DFT results

With HSE06 at r2SCAN's lattice, we obtain for a vacancy of N next to interstitial H in BN in F-43m (charge +1, nearly C3v symmetry, local vibrational mode: the only one, mainly a stretch of B-H) a harmonic wavenumber of 2192 cm-1. With ωB97M-V/SMD//B3LYP-D4, we obtain for Si-C bond cleavage of the SiF3-CH2F cluster by the OH⁻ anion in aqueous solution (pristine or plasma-exposed low-k film model) (extra explicit waters: 3, etchant: 1 M, mechanism: associative) (remark: this method missed its lab check; the change with temperature is unreliable) a Gibbs energy barrier at 80 °C (largest rise from the reactants or any minimum reached first) of 137.5 kJ/mol and a log10 of the Eyring rate per bond in s⁻¹ (80 °C, 1 mol/L of etchant) of -7.5. Calculations on F on Sb's site in Al4Sb3As in P-43m (an ordered alloy) with DD-RSH-CAM yield a highest stable charge of 2 e. Calculations on HfO2:Al (Pca2₁, 12.5% cation-site substitution, 3.12% of O sites vacant for charge balance) (film orientation (001), biaxial strain 0%, one Hf28Al4O62 SQS, switching path: uniform, via Pbcm, oxygen through the cation planes) with HSE06 on r2SCAN+rVV10 geometries (remark: a more distorted form of the stress-free polar phase is lower) yield a calculated band gap (at the transition state) of 5.00 eV.